Computed values

| Formula | System | Method | Remark | Result |
|---|---|---|---|---|
| pristine am-InGaZnO4 surface | reacted EtSH (split into C2H5S (on Zn) and H (on O)), adsorption density 0.86 nm⁻² | r2SCAN on r2SCAN+rVV10 geometries | one small patch, and a learned potential made the glass; other products may be lower | shift of the vacuum level by the adsorbate (relative to the adsorbate-free surface) -0.89 eV |
| SiO2(101) (α-cristobalite, 4.9 Si-H/nm²) | reaction Si-H* + MoCl5 → Si-MoCl4* + HCl, surface cell area 1.63 nm², p = 10 Pa | transition-state theory on HSE06-D3(BJ)//r2SCAN+rVV10 | r2SCAN+rVV10 missed its lab check on sticking probabilities; with estimated vibrations | log10 of the net rate per site in s⁻¹, ignoring competing reactions (150 °C) -8.1; log10 of the net rate per site in s⁻¹, ignoring competing reactions (250 °C) -6.8; log10 of the net rate per site in s⁻¹, ignoring competing reactions (350 °C) -5.8; log10 of the net rate per site in s⁻¹, ignoring competing reactions (450 °C) -5.1 |